Q: What does rev-vdW-DF2 give for CHC on O-precovered Ir(211) (5.5 O/nm²) (1.09 nm² cell)?
A: The shortest adsorbate-to-substrate C–Ir bond distance is 2.02 angstrom, the C–C bond distance in the adsorbate is 1.44 angstrom and the internal C-H bond length of the adsorbate is 1.10 angstrom.